Task: estimate the DFT (r2SCAN) result for substitutional Zn on the Al site (ZnAl) in hexagonal Al1 Cu6 Mg1 in P-6m2 (1 out of 6).
Answer: density of electronic states g(E) within roughly 0.4 eV on either side of the Fermi level 0.285 states/eV per atom